Calculated properties

Compound, Case, Theory, Remark, Result
polar orthorhombic (Pca21) Hf0.5Zr0.5O2 with Sr on 6.25% of the cation sites and compensating vacancies on 3.12% of the O sites, "(111) layer under equibiaxial strain of +2%, one Hf15Zr15Sr2O62 special quasi-random cell, domain-wall-free switching with interchange of spacer and polar sublayers", PBEsol, not checked against measurements; a lower form of the start was found late in this method, "transition-state energy for polarization switching, relative to the initial polar state 40.1 meV per formula unit; ΔE(reversed − initial), same dopant site occupancy 28.5 meV per formula unit; half the switched polarization along c 35.2 μC cm⁻²"
wurtzite ZnO with 8.33% Be on the cation sublattice, "(0001) film with εxx = εyy = 0% in the film plane, one Zn44Be4O48 SQS supercell, all dipoles reversed together via the layered hexagonal structure", r2SCAN, not checked against measurements, "transition-state energy for polarization switching, relative to the initial polar state 239.6 meV per formula unit; ΔE(reversed − initial), same dopant site occupancy 0.0 meV per formula unit; half the switched polarization along c 87.3 μC cm⁻²"
polar orthorhombic (Pca21) Hf0.5Zr0.5O2 with Se on 6.25% of the anion sites, "stress-free, one quasi-random Hf16Zr16O60Se4 cell, uniform polarization reversal with the polar and spacer layers swapping roles", r2SCAN+rVV10, not checked against measurements, "transition-state energy for polarization switching, relative to the initial polar state 125.6 meV per formula unit; ΔE(reversed − initial), same dopant site occupancy 82.5 meV per formula unit; half the switched polarization along c 51.6 μC cm⁻²"
wurtzite AlN with Zn on 8.33% of the cation sites and Ti on 8.33% of the cation sites, "(0001) film at +2% biaxial strain, one quasi-random Al40Zn4Ti4N48 cell, uniform polarization reversal through the layered hexagonal structure", r2SCAN+rVV10, not checked against measurements, "transition-state energy for polarization switching, relative to the initial polar state 221.4 meV per formula unit; ΔE(reversed − initial), same dopant site occupancy 3.1 meV per formula unit; half the switched polarization along c 120.4 μC cm⁻²"
polar orthorhombic (Pca21) Hf0.5Zr0.5O2, "(011) film at +2% biaxial strain, one quasi-random Hf16Zr16O64 cell, uniform polarization reversal through the tetragonal structure", LDA, not checked against measurements; the tetragonal structure is distorted, "transition-state energy for polarization switching, relative to the initial polar state 64.6 meV per formula unit; half the switched polarization along c 52.1 μC cm⁻²"
Hf-doped wurtzite Al0.75Sc0.25N with Hf on 6.25% of cation sites and charge-compensating vacancies on 2.08% of cation sites, "(0001) film, biaxial strain ε = -3%, one Al32Sc12Hf3N48 quasirandom cell, lowest-lying unconstrained +P to −P path found, 48 f.u.", r2SCAN, not checked against measurements, "transition-state energy for polarization switching, relative to the initial polar state 73.7 meV per formula unit"
polar orthorhombic (Pca21) Hf0.5Zr0.5O2 with Er on 6.25% of the cation sites and compensating vacancies on 1.56% of the O sites, "biaxially strained (-2%) (001) film, single Hf15Zr15Er2O63 SQS, coherent polarization reversal, O-crossing path through Pbcm (cation planes traversed)", LDA, not checked against measurements, "transition-state energy for polarization switching, relative to the initial polar state 131.7 meV per formula unit; ΔE(reversed − initial), same dopant site occupancy 2.3 meV per formula unit; half the switched polarization along c 66.9 μC cm⁻²"
"wurtzite GaN alloyed with Ca and Zr at 8.33% and 8.33% of the cation sites, respectively", "(0001) film, biaxial strain ε = -2%, one Ga40Ca4Zr4N48 quasirandom cell, lowest-lying unconstrained +P to −P path found, 48 f.u.", r2SCAN, not checked against measurements, "transition-state energy for polarization switching, relative to the initial polar state 97.3 meV per formula unit"
"Mg/Nb co-substituted Pca2₁ HfO2 (Mg on 3.12% of cation sites, Nb on 6.25% of cation sites)", "zero stress, single Hf29Nb2MgO64 SQS, homogeneous polarization switching via the tetragonal phase", HSE06 on r2SCAN+rVV10 geometries, not checked against measurements, "transition-state energy for polarization switching, relative to the initial polar state 61.8 meV per formula unit"
wurtzite AlN with In on 12.5% of the cation sites and La on 12.5% of the cation sites, "stress-free, one quasi-random Al36In6La6N48 cell, uniform polarization reversal through the layered hexagonal structure", HSE06 on r2SCAN+rVV10 geometries, not checked against measurements, "transition-state energy for polarization switching, relative to the initial polar state 303.0 meV per formula unit"
polar orthorhombic (Pca21) ZrO2 with La on 6.25% of the cation sites and W on 3.12% of the cation sites, "stress-free, one quasi-random Zr29La2WO64 cell, uniform polarization reversal with oxygen crossing the cation planes, through Pbcm", r2SCAN, not checked against measurements, "transition-state energy for polarization switching, relative to the initial polar state 137.6 meV per formula unit; ΔE(reversed − initial), same dopant site occupancy 4.1 meV per formula unit; half the switched polarization along c 70.3 μC cm⁻²"
polar orthorhombic (Pca21) HfO2 with La on 6.25% of the cation sites and compensating vacancies on 1.56% of the O sites, "(001) film with εxx = εyy = -2% in the film plane, one Hf30La2O63 SQS supercell, all polar units switched together via the tetragonal phase", LDA, not checked against measurements; the tetragonal structure is distorted, "transition-state energy for polarization switching, relative to the initial polar state 67.4 meV per formula unit; ΔE(reversed − initial), same dopant site occupancy 48.1 meV per formula unit; half the switched polarization along c 53.7 μC cm⁻²"
"wurtzite AlN alloyed with Mg and Hf at 16.7% and 16.7% of the cation sites, respectively", "(0001) film with εxx = εyy = -1% in the film plane, one Al32Mg8Hf8N48 SQS supercell, all dipoles reversed together via the layered hexagonal structure", LDA, not checked against measurements, "transition-state energy for polarization switching, relative to the initial polar state 291.7 meV per formula unit; ΔE(reversed − initial), same dopant site occupancy -6.4 meV per formula unit; half the switched polarization along c 123.1 μC cm⁻²"
polar orthorhombic (Pca21) HfO2 with Er on 6.25% of the cation sites and compensating vacancies on 1.56% of the O sites, "biaxially strained (+2%) (111) film, single Hf30Er2O63 SQS, coherent polarization reversal, O-crossing path through Pbcm (cation planes traversed)", PBEsol, not checked against measurements, "transition-state energy for polarization switching, relative to the initial polar state 175.1 meV per formula unit; ΔE(reversed − initial), same dopant site occupancy -3.1 meV per formula unit; half the switched polarization along c 70.1 μC cm⁻²"
"wurtzite GaN alloyed with Zn and Si at 8.33% and 8.33% of the cation sites, respectively", "(0001) film with εxx = εyy = -2% in the film plane, one Ga40Zn4Si4N48 SQS supercell, all dipoles reversed together via the layered hexagonal structure", PBEsol, not checked against measurements, "transition-state energy for polarization switching, relative to the initial polar state 616.6 meV per formula unit; ΔE(reversed − initial), same dopant site occupancy 0.8 meV per formula unit; half the switched polarization along c 143.7 μC cm⁻²"
polar orthorhombic (Pca21) HfO2 with Y on 3.12% of the cation sites and V on 3.12% of the cation sites, "stress-free, one quasi-random Hf30YVO64 cell, uniform polarization reversal through the tetragonal structure", LDA, not checked against measurements; the tetragonal structure is distorted, "transition-state energy for polarization switching, relative to the initial polar state 55.1 meV per formula unit; ΔE(reversed − initial), same dopant site occupancy -3.9 meV per formula unit; half the switched polarization along c 54.0 μC cm⁻²"
"polar o-phase ZrO2 (Pca2_1) doped with Ca on 3.12% of cation sites, with 1.56% of the O sites vacant for charge compensation and a further 3.12% vacant uncompensated", "cell relaxed to zero stress, single Zr31CaO61 SQS, all units switched together through Pbcm, oxygen penetrating the cation planes", HSE06 on r2SCAN+rVV10 geometries, not checked against measurements, "transition-state energy for polarization switching, relative to the initial polar state 161.5 meV per formula unit"
O-substituted wurtzite AlN (anion-site fraction 6.25%) with compensating cation vacancies (cation-site fraction 2.08%), "(0001) film at -3% biaxial strain, Al47N45O3 cell, lowest unconstrained path found for polarization reversal in 48 formula units", HSE06 on r2SCAN+rVV10 geometries, not checked against measurements, "transition-state energy for polarization switching, relative to the initial polar state 93.7 meV per formula unit"
"Sc/P co-substituted Pca2₁ Hf0.5Zr0.5O2 (Sc on 9.38% of cation sites, P on 9.38% of cation sites)", "unstressed, one Hf13Zr13Sc3P3O64 SQS, +P to −P along the lowest unconstrained path located, 32 f.u. switched", LDA, not checked against measurements; may be too low, "transition-state energy for polarization switching, relative to the initial polar state 68.4 meV per formula unit"
"Ti-substituted Pca2₁ HfO2, 12.5% of cation sites", "(001) film, biaxial strain ε = 0%, one Hf28Ti4O64 quasirandom cell, lowest-lying unconstrained +P to −P path found, 32 f.u.", r2SCAN+rVV10, not checked against measurements; the path passes a structure below both polar states, "transition-state energy for polarization switching, relative to the initial polar state 32.4 meV per formula unit"
wurtzite BeO with 25% Zn on the cation sublattice, "unstressed, one Be36Zn12O48 SQS, +P to −P along the lowest unconstrained path located, 48 f.u. switched", r2SCAN+rVV10, not checked against measurements, "transition-state energy for polarization switching, relative to the initial polar state 57.1 meV per formula unit"
"Ta- and N-doped o-Hf0.5Zr0.5O2 (Pca2₁), Ta on 12.5% of cation sites and N on 6.25% of anion sites", "fully relaxed at zero stress, one Hf14Zr14Ta4O60N4 special quasirandom structure, uniform switching path that exchanges the polar and spacer layers", r2SCAN, not checked against measurements; another path to the same state is lower, "transition-state energy for polarization switching, relative to the initial polar state 69.6 meV per formula unit"
"wurtzite AlN alloyed with Mg and Ti at 8.33% and 8.33% of the cation sites, respectively", "(0001) film with εxx = εyy = -2% in the film plane, one Al40Mg4Ti4N48 SQS supercell, all dipoles reversed together via the layered hexagonal structure", r2SCAN+rVV10, not checked against measurements, "transition-state energy for polarization switching, relative to the initial polar state 477.8 meV per formula unit; ΔE(reversed − initial), same dopant site occupancy 5.9 meV per formula unit; half the switched polarization along c 139.4 μC cm⁻²"
polar orthorhombic (Pca21) Hf0.5Zr0.5O2 with Ba on 6.25% of the cation sites and W on 6.25% of the cation sites, "stress-free, one quasi-random Hf14Zr14Ba2W2O64 cell, uniform polarization reversal with the polar and spacer layers swapping roles", PBEsol, not checked against measurements, "transition-state energy for polarization switching, relative to the initial polar state 21.0 meV per formula unit; ΔE(reversed − initial), same dopant site occupancy -9.5 meV per formula unit; half the switched polarization along c 51.2 μC cm⁻²"
"wurtzite GaN alloyed with Sr and Sn at 12.5% and 12.5% of the cation sites, respectively", "unstressed, one Ga36Sr6Sn6N48 SQS, +P to −P along the lowest unconstrained path located, 48 f.u. switched", LDA, not checked against measurements, "transition-state energy for polarization switching, relative to the initial polar state 76.5 meV per formula unit"
"Ce-substituted Pca2₁ HfO2, 12.5% of cation sites", "(111) film, biaxial strain ε = 0%, one Hf28Ce4O64 quasirandom cell, lowest-lying unconstrained +P to −P path found, 32 f.u.", LDA, not checked against measurements, "transition-state energy for polarization switching, relative to the initial polar state 46.0 meV per formula unit"
polar orthorhombic (Pca21) Hf0.5Zr0.5O2 with Lu on 6.25% of the cation sites and compensating vacancies on 1.56% of the O sites, "(111) film, biaxial strain ε = +2%, one Hf15Zr15Lu2O63 quasirandom cell, lowest-lying unconstrained +P to −P path found, 32 f.u.", r2SCAN, not checked against measurements, "transition-state energy for polarization switching, relative to the initial polar state 21.4 meV per formula unit"
"Y/Nb co-substituted Pca2₁ ZrO2 (Y on 6.25% of cation sites, Nb on 6.25% of cation sites)", "(001) film, biaxial strain ε = +2%, one Zr28Y2Nb2O64 quasirandom cell, lowest-lying unconstrained +P to −P path found, 32 f.u.", LDA, not checked against measurements; the path passes a structure below both polar states; its saddle is one of uniform reversal, "transition-state energy for polarization switching, relative to the initial polar state 21.2 meV per formula unit"
"wurtzite ZnO alloyed with Li and Y at 4.17% and 4.17% of the cation sites, respectively", "unstressed, one Zn44Li2Y2O48 SQS, +P to −P along the lowest unconstrained path located, 48 f.u. switched", LDA, not checked against measurements, "transition-state energy for polarization switching, relative to the initial polar state 55.8 meV per formula unit"
polar orthorhombic (Pca21) Hf0.5Zr0.5O2 with Sr on 3.12% of the cation sites and compensating vacancies on 1.56% of the O sites, "(001) film at -2% biaxial strain, one quasi-random Zr16Hf15SrO63 cell, uniform polarization reversal with the polar and spacer layers swapping roles", LDA, not checked against measurements, "transition-state energy for polarization switching, relative to the initial polar state 57.1 meV per formula unit; ΔE(reversed − initial), same dopant site occupancy 28.0 meV per formula unit; half the switched polarization along c 56.7 μC cm⁻²"
Si-doped wurtzite AlN with Si on 6.25% of cation sites and charge-compensating vacancies on 2.08% of cation sites, "(0001) film with εxx = εyy = +3% in the film plane, one Al44Si3N48 SQS supercell, all dipoles reversed together via the layered hexagonal structure", HSE06 on r2SCAN+rVV10 geometries, not checked against measurements, "transition-state energy for polarization switching, relative to the initial polar state 205.9 meV per formula unit"
polar orthorhombic (Pca21) ZrO2 with Zn on 3.12% of the cation sites and compensating vacancies on 1.56% of the O sites, "(111) film, biaxial strain ε = -2%, one Zr31ZnO63 quasirandom cell, lowest-lying unconstrained +P to −P path found, 32 f.u.", r2SCAN, not checked against measurements, "transition-state energy for polarization switching, relative to the initial polar state 18.6 meV per formula unit"